First-principles data

We ran DFT (LDA) on antipolar orthorhombic (Pbca) HfO2 with La on 9.38% of the cation sites and V on 9.38% of the cation sites (stress-free, one quasi-random Hf26La3V3O64 cell) (remark: not checked against measurements; the polar phase is strongly distorted) and found that its total energy relative to the ferroelectric orthorhombic phase (Pca21) is 12.3 meV per formula unit. We ran DFT-PBEsol on monoclinic (P21/c) HfO2 with Ba on 3.12% of the cation sites and Mo on 3.12% of the cation sites (stress-free, one quasi-random Hf30BaMoO64 cell) (remark: not checked against measurements) and found that its total energy relative to the ferroelectric orthorhombic phase (Pca21) is -46.5 meV per formula unit. When tetragonal P42/nmc ZrO2 co-doped with La on 6.25% of cation sites and H on 3.12% of anion sites (relaxed lattice parameters and positions (zero stress), one Zr30La2O62H2 SQS, no configurational averaging) is calculated with HSE06 on r²SCAN+rVV10 geometries (remark: the same calculation in r2SCAN+rVV10 missed its lab check), the total energy relative to the ferroelectric orthorhombic phase (Pca21) is 27.3 meV per formula unit. When tetragonal (P42/nmc) ZrO2 with Sc on 6.25% of the cation sites and W on 3.12% of the cation sites (stress-free, one quasi-random Zr29Sc2WO64 cell) is calculated with DFT-r2SCAN (remark: the same calculation in r2SCAN+rVV10 missed its lab check), the total energy relative to the ferroelectric orthorhombic phase (Pca21) is 24.6 meV per formula unit.